Crystal  Symmetry  System  Method  Remark  Isotropic hyperfine parameter a for ¹¹B [MHz]  Axial part b of the boron-11 hyperfine tensor (where A∥ = a + 2b) [MHz]  Spin density integrated over the atom's Voronoi cell [electrons]
BN  F-43m  B on N's site, charge +1, spin 1/2, about Cs symmetry, nucleus: B with 3 B at 1.60 to 1.73 Å, part of the defect and with the most spin  PBEsol on HSE06 geometries  the ground state is unsure  12.3  31.8  0.327